a-InGaZnO4 (cooling rate 270 K/ps), Ga atom (bonded to 4 O; 3.21 Å from the defect) at interstitial H (charge -1; as a hydroxyl; nearest metals Zn at 2.5 Å, In at 2.5 Å, In at 2.7 Å, Zn at 2.7 Å and Zn at 2.8 Å) | r2SCAN (remark: not checked against measurements; a learned potential made the glass; the structure isn't a minimum in HSE06; it may ionize in a larger cell; metals trap two of the electrons, and in HSE06 such forms are almost never as stable as charge +1; includes a lasting rearrangement of the glass; without the cell's charged background, about 0.2 eV higher per unit of positive charge; with the core hole its sign may differ) | initial-state Ga 1s core-level shift (CLS) from the mean Ga binding energy in the defect-free film: -0.14 eV | ΔE_B(Ga 1s, initial state) with respect to the same site in the defect-free cell: 0.13 eV